Calculated properties

Calculations on a Si atom (bonded to 3 Cl and Si, and to Ge of the surface) of intact adsorbed Si2Cl6 on bare Ge(100) in the p(2×2) buckled-dimer reconstruction (coverage 0.78 per nm²) with r2SCAN ΔSCF on r2SCAN+rVV10 geometries (remark: not checked against measurements; at best metastable, as a reacted form is lower) yield a Si 2p3/2 XPS chemical shift referenced to the Si atom bonded to Si and 3 Cl in the free Si$_2$Cl$_6$ molecule of -2.73 eV, a ΔBE_initial-state(Si 2p3/2) vs. Si bonded to 3 Cl and Si in Si$_2$Cl$_6$(g) of -0.59 eV and a final-state contribution to the Si 2p3/2 core-level shift relative to Si bonded to 3 Cl and Si in gas-phase Si$_2$Cl$_6$ of -2.14 eV. With ωB97M-V//ωB97X-D3(BJ), we obtain for the gas-phase dissociative electron attachment e⁻ + Y(NEtMe)2(OH) → Y(NEtMe)(OH)⁻ + NEtMe (remark: not checked against measurements) a thermochemical threshold at 0 K of 2.80 eV. Calculations on a H interstitial in zincblende ZnS (space group No. 216) (charge -1) with r²SCAN (remark: such values missed their lab check, which had only other elements) yield an initial-state E$_B$(defective) − E$_B$(pristine) for S 2p, averaged over 2 atoms 4.5 Å from the defect center of -0.63 eV. With r2SCAN+rVV10, we obtain for a polar tetragonal (P4mm) KNbO$_3$(001) slab between the (001) faces of two short-circuited iron electrodes (17 cation planes thick, ending in KO, bcc Fe strained to fit the film, abrupt single-domain model, planes counted from the interface that the polarization points away from) (remark: not checked against measurements) an out-of-plane polar off-centering of cations relative to anions in cation plane 7 of 0.05 angstrom, an out-of-plane polar off-centering of cations relative to anions in cation plane 8 of 0.10 angstrom, an out-of-plane polar off-centering of cations relative to anions in cation plane 9 of 0.06 angstrom, an out-of-plane polar off-centering of cations relative to anions in cation plane 10 of 0.10 angstrom, an out-of-plane polar off-centering of cations relative to anions in cation plane 11 of 0.05 angstrom and an out-of-plane polar off-centering of cations relative to anions in cation plane 12 of 0.10 angstrom. Calculations on O-precovered Ru(10-15) (8.9 × 10¹⁴ O cm⁻²): O$_2$* → 2 O* (1.35 nm² cell) with harmonic transition-state theory on optB88-vdW//rev-vdW-DF2 (remark: the same calculation in rev-vdW-DF2 missed its lab check on clean surfaces' barriers; the layer rearranges into a higher form than its reference, and a lower one may exist; the search may have missed a lower arrangement of the layer) yield a log10(k$_{rev}$/s⁻¹) at 300 °C, per site at unit coverages of -9.2. Calculations on an N atom (in C6H14N; bonded to 2 C, and to Ti of the surface) of the adsorbed product of the step SiH3(NiPr2) → SiH3* + NiPr2* on bare rutile TiO2(110) (coverage 0.87 per nm²) with PBEsol ΔSCF on r2SCAN+rVV10 geometries (remark: its lab check passed, but had no case like this; the product may have lower forms) yield a N 1s binding energy (referenced to the vacuum level of the adsorbate-free surface, calibrated to one measured line) of 403.37 eV. With PBEsol on r2SCAN geometries, we obtain for F on O's site (2.1 Å into the amorphous HfO2 from the electrode's outer plane; nearest its centre are F at 0.0 Å, Hf at 2.0 Å and Hf at 2.2 Å) in a stack of a-HfO$_2$ and a-SiO$_2$ between two TiN(001) electrodes (+1.7 O/nm²) (remark: atoms' shifts narrowly missed their lab check; one small model of the interface; the stack has a lower, rebuilt form) an initial-state shift in the 4f binding energy of one hafnium atom caused by the defect centered 2.0 Å away of 0.50 eV, an initial-state shift in the 4f binding energy of one hafnium atom caused by the defect centered 2.2 Å away of 0.17 eV, an initial-state shift in the 2p binding energy of one titanium atom caused by the defect centered 2.3 Å away of -0.25 eV, a defect-induced initial-state O 1s binding-energy shift for one atom 2.7 Å from the defect center (lower-valued of 2 site types at that distance) of 0.08 eV, a defect-induced ΔE$_B$(O 1s) (initial state, one atom 2.7 Å from the defect center, higher of 2 distinct values there) of 0.23 eV and a defect-induced O 1s BE shift without final-state effects (mean of 2 atoms 2.8 Å from the defect center) of 0.14 eV. With BEEF-vdW on rev-vdW-DF2 geometries, we obtain for an ordered monolayer of the phosphonic acid C8H19O3P (R-PO(OH)2 → RPO3* + H2, R = octyl) on clean Ni(111) (remark: not checked against measurements; a small difference, which magnifies errors) a reaction energy ΔE$_r$ per molecule inserted into the monolayer (from 3.21 to 3.85 molecules/nm², negative if downhill) of 1.6 eV and a reaction energy ΔE$_r$ per molecule inserted into the monolayer (from 3.85 to 4.81 molecules/nm², negative if downhill) of -1.3 eV.